Task: estimate the PBEsol result for Zn<sub>4</sub>CdMgO<sub>6</sub> (P3m1).
Answer: electron effective mass 0.15 mₑ